First-principles data

- AlF2 adsorbed on Rh(111): rev-vdW-DF2 d_min(Al–Rh), adsorbate Al to surface Rh 2.51 Å, max. Al-F bond length (adsorbate) 1.71 Å
- AlH2F on the mixed aluminum/rhodium-terminated RhAl (110) surface: rev-vdW-DF2 d_min(Al–Rh), adsorbate Al to surface Rh 2.41 Å, shortest bond from adsorbate Al to surface Al 2.93 Å, d_min(H–Rh), adsorbate H to surface Rh 1.65 Å, Al-F bond length of the adsorbed species 1.65 Å, Al-H bond length of the adsorbed species 2.02 Å